{"formula": "GaRuMnTa", "sg": "F-43m", "xc": "DFT-HSE06", "net magnetization [μB per atom]": 0.2}
{"formula": "YMnNiGe2", "sg": "I-4m2", "case": "(100) surface, 6.0 Å film", "xc": "DFT-HSE06", "net magnetization [μB per atom]": 0.9}
{"formula": "AlFe₂Cr", "sg": "P4/mmm", "xc": "DFT-r2SCAN", "net magnetization [μB per atom]": 0.3, "lab value": "AlFe2Cr (L21, Fm-3m): saturation moment per atom = 0.417 μB (4.2 K)"}
{"formula": "NaOsF6", "sg": "C2", "xc": "optPBE-vdW", "net magnetization [μB per atom]": 0.4}
{"formula": "TlHoS₂", "sg": "R-3m", "xc": "PBEsol+U", "remark": "not the ground state", "net magnetization [μB per atom]": 1.0}
{"formula": "HgMnK₂Cl₆(110)", "sg": "P-1", "case": "film 7.2 angstroms in thickness", "xc": "DFT-PBEsol", "remark": "not the ground state", "net magnetization [μB per atom]": 0.5}
{"formula": "Cs2CuMnCl6", "sg": "I4/mmm", "case": "(100) surface, 7.2 Å film", "xc": "HISS", "net magnetization [μB per atom]": 0.4}
{"formula": "Pt₃U(0001)", "sg": "P6₃/mmc", "case": "film 5.0 angstroms in thickness", "xc": "DFT-PBEsol", "net magnetization [μB per atom]": 0.4}
{"formula": "CoCr₂B₂(101)", "sg": "P4/mbm", "case": "film 6.5 angstroms in thickness", "xc": "DFT-r2SCAN", "net magnetization [μB per atom]": 1.0}
{"formula": "FeCo5", "case": "(010) film, about 10 Å thick, with Pt for the outermost Co", "xc": "DFT-r2SCAN", "net magnetization [μB per atom]": 1.5}
{"formula": "Sc2Co3Al", "sg": "P63/mmc", "case": "(10-10) surface, 13.0 Å film", "xc": "DFT-HSE06", "net magnetization [μB per atom]": 0.7}
{"formula": "Cr₄GeC₂As", "sg": "P-6m2", "xc": "DFT-r2SCAN", "net magnetization [μB per atom]": 0.7}
{"formula": "Ni₂CoRu(11-20)", "sg": "P-6m2", "case": "film 6.4 angstroms in thickness", "xc": "BEEF-vdW", "net magnetization [μB per atom]": 0.8}
{"formula": "L12 PtNi3", "sg": "Pm-3m", "case": "(311) surface, 6.5 Å film", "xc": "DFT-r2SCAN", "remark": "doubtful", "net magnetization [μB per atom]": 0.8}
{"formula": "AlFe₅V₄(110)", "sg": "P4/mmm", "case": "film 6.0 angstroms in thickness", "xc": "DFT-r2SCAN", "remark": "doubtful", "net magnetization [μB per atom]": 0.3}
{"formula": "Ru2Ir2Co", "sg": "R3m", "xc": "DFT-HSE06", "net magnetization [μB per atom]": 0.6}
{"formula": "ThCr2Si2-type Fe₂NpGe₂", "xc": "PBEsol+SOC", "remark": "doubtful: the run may have ended in a false, metastable or unconverged electronic or spin state", "net magnetization [μB per atom]": 0.0}
{"formula": "La2Co4SiGeN2", "sg": "Amm2", "xc": "DFT-HSE06", "net magnetization [μB per atom]": 0.8}
{"formula": "Ni₂PtCo₃", "case": "(100)-oriented film, thickness: approx. 11 Å, indexing: ordered cell, substitution: Fe for outermost Ni", "xc": "DFT-HSE06", "net magnetization [μB per atom]": 1.6}
{"formula": "HoPd2Si2", "sg": "I4/mmm", "xc": "DFT-HSE06", "net magnetization [μB per atom]": 0.8}
{"formula": "Fe₂P₂O₇", "case": "(010)-oriented film, ~12 Å thick, outermost Fe replaced by Co", "xc": "DFT-PBEsol", "net magnetization [μB per atom]": 0.7}
{"formula": "SrCo2PAs", "sg": "I4mm", "case": "(100) surface, 3.8 Å film", "xc": "DFT-HSE06", "remark": "doubtful", "net magnetization [μB per atom]": 0.7}
{"formula": "Cu2Co8Ni", "sg": "C2/m", "xc": "HSE03", "net magnetization [μB per atom]": 1.5}
{"formula": "MnV₂Br₆", "sg": "C2/m", "case": "2D sheet, 1 monolayer", "xc": "DFT-HSE06", "remark": "not the ground state", "net magnetization [μB per atom]": 1.2}